DFT results

At the r2SCAN level, the ytterbium zinc nitride YbZnN (P4/nmm) shows an energy of formation of -1.06 eV per atom.
According to r2SCAN+U, the sodium lithium cerium iodide NaLi2CeI6 (R3) has an energy of formation of -1.52 eV per atom.
According to r2SCAN, intermetallic ZnIn6Ga (Amm2) has an energy of formation of 0.08 eV per atom.
At the r2SCAN level, the lithium beryllium hydride LiBeH3 (P-1) shows an energy of formation of -0.28 eV per atom.
At the r2SCAN level, the yttrium platinum silver germanide Y2Pt4AgGe3 (P-4m2) shows an energy of formation of -0.83 eV per atom.
At the r2SCAN level, Ni3Ir7 (C2/m) shows an energy of formation of 0.06 eV per atom.
According to r2SCAN, Tl2HAsO4 (P1) has an energy of formation of -1.17 eV per atom.
According to r2SCAN+rVV10, the manganese titanium telluride MnTiTe4 (P-3m1) has an energy of formation of -0.61 eV per atom.
At the r2SCAN+rVV10 level, the sodium barium neptunium selenide Na3Ba2NpSe6 (C2/m) shows an energy of formation of -1.67 eV per atom.
According to r2SCAN, intermetallic MgAg12Ga3 (P4/mmm) has an energy of formation of -0.01 eV per atom.
According to r2SCAN, intermetallic Pd6PtCu5 (P2/m) has an energy of formation of -0.10 eV per atom.
According to r2SCAN+rVV10, the radium lead iodide RaPbI4 (C2/m) has an energy of formation of -1.31 eV per atom.
According to r2SCAN, MoMn2Co (Fm-3m) has an energy of formation of 0.01 eV per atom.
At the r2SCAN+U level, the rubidium neptunium oxide Rb4NpO5 (I4) shows an energy of formation of -2.25 eV per atom.
At the r2SCAN+rVV10 level, Cs2CeCl4F2 (C2/m) shows an energy of formation of -2.84 eV per atom.
According to r2SCAN+rVV10, Cs4GeS4 (P42/nmc) has an energy of formation of -1.27 eV per atom.
At the r2SCAN level, the lead cerium fluoride PbCeF6 (P2/c) shows an energy of formation of -3.48 eV per atom.
At the r2SCAN+rVV10 level, the cesium europium tantalum sulfide CsEuTaS4 (P2_1/m) shows an energy of formation of -1.69 eV per atom.
According to r2SCAN, intermetallic NbNiRuCu (Pmmm) has an energy of formation of -0.17 eV per atom.
According to r2SCAN+rVV10, C18H12O14Y2 (P-1) has an energy of formation of -0.99 eV per atom.
At the r2SCAN level, the magnesium gold arsenide MgAuAs (P6_3mc) shows an energy of formation of -0.44 eV per atom.
According to r2SCAN, intermetallic MgRh2Zn8 (C2/m) has an energy of formation of -0.25 eV per atom.
According to r2SCAN+U, UCaSi2O7 (C2) has an energy of formation of -3.36 eV per atom.
At the r2SCAN level, intermetallic Ti2PdZn8 (C2/m) shows an energy of formation of -0.21 eV per atom.